Calculated properties

Calculations on ordered scheelite-type bismuth iron molybdate with r2SCAN+U (remark: without scattering by spins) yield a lattice thermal conductivity along the a axis at 300 K from the Boltzmann transport equation with r2SCAN+U of 1.57 W/(m K), a κ_lat,b (300 K, BTE, r²SCAN+U) of 1.12 W/(m K), a r²SCAN+U Boltzmann transport lattice thermal conductivity κ_lat along [001] at 300 K of 1.92 W/(m K), a largest eigenvalue of κ_lat (r2SCAN+U, phonon BTE, T = 300 K) of 1.94 W/(m K) and a directionally averaged isotopically pure lattice thermal conductivity κ_lat at 300 K from the Boltzmann transport equation with r²SCAN+U of 1.51 W/(m K).